## tetragonal Sc5Hf2Ta3Os10(112) surface in I4/mmm
DFT (r2SCAN) results
work function: 3.63 eV

## tetragonal Co3Ir4Al in P4/mmm
DFT (r2SCAN) results
net moment: 0.46 μB per atom

## tolovkite (IrSbS) in P213, (100) surface, against: water
band alignment in DD-RSH-CAM (as a correction to r2SCAN+rVV10) results
margin for making hydrogen at pH 7 by DD-RSH-CAM: 0.33 eV
margin for making oxygen at pH 7 by DD-RSH-CAM: 0.45 eV
limiting margin for splitting neutral water by DD-RSH-CAM: 0.33 eV

## orthorhombic GeMo2O8 in Pnnm
hybrid DFT (HSE06) results
volume: 16.1 Å³ per atom

## MnNi2CdSb2 in I-42d, (110) surface
DFT (r2SCAN) results
surface energy: 1.03 J/m²

## Pd2S3 in Pmmn
r2SCAN+rVV10 results
density: 4.84 g/cm³
energy above competing phases: 88 meV/atom
cohesive energy: 3.91 eV/atom

## rhombohedral ThZnAsN in R-3m
r2SCAN+rVV10 results
bulk modulus: 109 GPa

## tetragonal Al5B8 in I4/mmm
DFT (r2SCAN) results
volume: 9.9 Å³ per atom

## rhombohedral InSe in R3m
HSE06+D3 results
computed band gap: 1.13 eV
expt.: band gap = 1.25 eV (γ, single crystal, 298 K, PL peak energy, exfoliated multilayer flake about 20 nm thick, photoluminescence)

## trigonal Mn2GeO6 in P-31m
DFT (r2SCAN) results
volume: 9.0 Å³ per atom

## monoclinic Si7C7H9 in Cm, neutral Si vacancy
DFT (r2SCAN) results
change of the net moment by a vacancy: 0.00 μB

## hexagonal LiB2 in P6/mmm
DFT (r2SCAN) results
net moment: 0.00 μB per atom

## tetragonal Ru3Si4 in I4122
DFT (r2SCAN) results
net moment: 0.00 μB per atom

## rhombohedral La3SnN in R-3m
DFT (r2SCAN) results
volume: 26.9 Å³ per atom

## triclinic BiRuO5 in P1
r2SCAN+rVV10 results
net moment: 0.00 μB per atom

## trigonal Ca2LaBi2OSe5 in P3m1
r2SCAN+rVV10 results
volume: 26.2 Å³ per atom

## tetragonal Mg2Ti2Ru in I4/mmm
SCAN results
net moment: 0.00 μB per atom

## monoclinic Co2Ge3SbO12 in P21
r2SCAN+U results
energy of formation: -1.53 eV per atom

## tetragonal BeCdSn2P4(110) surface in I-4
DFT (r2SCAN) results
surface energy: 0.81 J/m²

## monoclinic NdSm2Ta3O12 in P21/c
DFT (r2SCAN) results
remark: without LO-TO splitting
top optical phonon: 863 cm⁻¹

## cubic Rb3Ga6Ge7As4 in F-43m
r2SCAN+rVV10 results
volume: 23.9 Å³ per atom

## orthorhombic Ag2Nb2WO8F2 in Aem2
r2SCAN+rVV10 results
computed band gap: 1.73 eV

## BaLa9As8SeS in Cm
r2SCAN+rVV10 results
density: 5.89 g/cm³
energy above competing phases: 17 meV/atom
cohesive energy: 5.48 eV/atom
states at Fermi level: 0.17 per eV per atom

## tetragonal Ni3Al2Si3(103) surface in P4/nmm, ISPIN = 1
DFT (r2SCAN) results
work function: 4.54 eV